{"formula": "hexagonal Sc3RuIr2Pb3", "sg": "P-62m, No. 189", "xc": "GGA-PBEsol", "remark": "doubtful", "DOS within ~0.2 eV of EF [states/eV per atom]": 0.492}